DFT results

Crystal & Case & Theory & Absolute value of the Seebeck coefficient S at p = 10¹⁸ cm⁻³ (p-type, same model) [μV K⁻¹] & Hole DOS effective mass from the HSE06 band structure [m_0] \\
\hline
3R-AgAlO$_2$ & carriers: holes & PBEsol, with HSE06's band energies & 710 & 8.93 \\
alpha-GeTe & carriers: holes & PBEsol, with HSE06's band energies & 420 & 0.92 \\